First-principles data

| crystal | symmetry | method | remark | E_form [eV/atom] | experiment |
|---|---|---|---|---|---|
| ZrNbRuN3 | P6322 | MS-B86bl | - | -0.5 | - |
| tetragonal MnBeGeSiAs4 | I-4, #82 | HSE06 | - | -0.2 | - |
| stannite Ag2CdGeSe4 | - | LDA | doubtful: it includes the strain energy of another functional's geometry | -0.2 | - |
| Cu2ZnSnS2Se2 | C2 | MACE-MPA-0 (machine-learned potential) | - | -0.4 | - |
| ScAgAl | P-6m2 | MACE-MPA-0 (machine-learned potential) | - | -0.4 | - |
| monoclinic V4S3O3 | C2, #5 | LDA | doubtful: it includes the strain energy of another functional's geometry | -1.6 | - |
| orthorhombic aluminum orthophosphate | Cmmm, #65 | RPA@r²SCAN | - | -2.6 | AlPO4 (phase not stated): formation enthalpy = -1733.8 kJ/mol (single crystal, 298 K) |
| tetragonal sodium cadmium tin sulfide Na2CdSnS4 | I-4, #82 | optB88-vdW | - | -0.9 | - |
| TaWZr2C4 | P2/m | OFR2 | - | -0.7 | - |
| hexagonal lanthanum rhodium aluminum germanide La3RhAl3Ge2 | P-62m, #189 | HSE06 | - | -0.9 | - |
| tetragonal indium gallium aluminum phosphide InGa2AlP4 | I-4, #82 | PBEsol | - | -0.4 | - |
| BaZn2AlGe | Imm2 | PBEsol | - | -0.4 | - |
| tetragonal strontium zinc silicide SrZnSi3 | I4mm, #107 | r²SCAN+SOC | - | -0.2 | - |
| trigonal Pt-Ag compound Pt3Ag2 | P-3m1, #164 | r2SCAN | - | 0.0 | - |
| SrCaAu2P2 | Imm2 | MS-B86bl | - | -0.9 | - |
| hexagonal Cu-Zn compound Cu3Zn | P-6m2, #187 | PBEsol | - | 0.0 | Cu3Zn (phase not stated): formation enthalpy = -30.1 kJ/mol (298 K) |